Calculated properties

formula & symmetry & theory & theoretical band gap [eV] \\
\hline
PdPt7 & Fm-3m, no. 225 & HSE06 hybrid DFT & 0.00 \\
K(NH3)2NH2 & C222_1, no. 20 & HSE06 hybrid DFT & 4.01 \\